crystal & symmetry & system & functional & result \\
\hline
LuHf2Be2Ge2 & Immm & spin-orbit: if heavy & the bands' velocities (r2SCAN, with PBEsol's spin-orbit correction) & unscreened plasma frequency ωp from the r²SCAN functional 3.92 eV \\
tetragonal InAu2Tb2 & P4/mbm & - & r2SCAN & unscreened plasma frequency ωp from the r²SCAN functional 3.84 eV; line resistivity at 8 nm linewidth and 300 K (square cross-section, r2SCAN) 39.0 micro-ohm cm; phonon contribution to the resistivity at 77 K (Ziman formula, r2SCAN meta-GGA) 12.17 micro-ohm cm; τ_Drude (300 K, r2SCAN) 6.2 fs; phonon-limited (1/ρ)(dρ/dT) at T = 300 K from r2SCAN 0.340 % per K; ratio of the largest to the smallest principal resistivity 2.40 \\